Calculated properties

rhombohedral CrCl$_3$ by rev-vdW-DF2 (remark: doubtful) → direction-averaged hole mass m$_h$ (harmonic mean) 2.844 m0
TiRuO$_4$ (titanium ruthenium oxide) (Cmmm, orthorhombic), (100) face, 6.4 Å thick film by WC (remark: doubtful: it includes the strain energy of another functional's geometry) → surface energy γ 0.99 J/m²
In2AlP2Sb (Imm2), (010) surface, 8.5 Å film by PBE0@PBE → calculated minimum direct band gap 2.044 eV
In$_2$YAlN$_4$ (indium yttrium aluminum nitride) (Pm, monoclinic), Zn$_{Y}$ defect, substituted fraction x = 1/4 by DFT-PBEsol → lattice parameter along the a axis 5.450 Å, unit-cell edge length b 3.414 Å, cell length c 6.099 Å, mean dopant–neighbour distance over the 4 closest atoms 2.087 Å, change in cell volume per atom -2.307 %